Simulation summary

crystal; space group; method; result
LiSbTeO6; P-31c; r2SCAN; "effective mass of conduction electrons within the a–b plane 0.40 m0; effective electron mass in the c direction 0.64 m0"
Zr5GaSb3; P63/mcm; r2SCAN; "energy width ΔE of the hyperbolic window 0.00 eV; mean imaginary part of the interband dielectric function from 800 to 2500 nm 42"
C9H8OS; P212121; HSE06; "calculated direct gap E_g^dir 4.13 eV; calculated E_gap with SO coupling 4.10 eV"
Rb2KSn2Cl7; C2/m; HSE06; calculated E_gap 3.44 eV
CaGa5; Immm; r2SCAN; "average net Bader charge per Ca atom 1.35 e; average net Bader charge per Ga atom -0.27 e"
Rb2SiCl5F; I4mm; r2SCAN with spin–orbit coupling; "spin splitting of the valence band 0.00 meV; spin-splitting energy ΔE (CB) 0.00 meV"
Ni8RhPt2; C2/m; r2SCAN; "average net Bader charge per Ni atom 0.18 e; average net Bader charge per Rh atom -0.31 e; average net Bader charge per Pt atom -0.56 e"
Ag3Sc2SnSe6; C2/m; r2SCAN; DOS at E_F 0.18 per eV per atom
La3BiPO; P21/m; r2SCAN+rVV10; "ε_2^inter(3 eV) 7.5; ε_2^inter(5 eV) 6.5"
Ti4Ta2Si3C3; C2/c; r2SCAN; "Ti 3d orbital occupancy per atom 2.9; occupied Ti 3d band centre relative to E_F -2.85 eV; Ta 5d orbital occupancy per atom 4.0; occupied Ta 5d band centre relative to E_F -3.67 eV; Si 3p orbital occupancy per atom 2.8; occupied Si 3p band centre relative to E_F -3.60 eV"
La2PtO4; I4/mmm; r2SCAN; "ε_2^inter(0.5 eV) 0.01; ε_2^inter(0.75 eV) 0.00; ε_2^inter(1 eV) 0.00; ε_2^inter(1.25 eV) 0.01; ε_2^inter(1.5 eV) 0.18; ε_2^inter(2 eV) 1.1"
Pd6Au5S; Immm; r2SCAN; "nearest-neighbour Pd–S distance 2.39 angstrom; nearest-neighbour Pd–Au distance 2.71 angstrom"